We ran DFT (LDA) on ZrCu₂Ga (space group P4/mmm, #123) and found that its calculated energy band gap is 0.0 eV.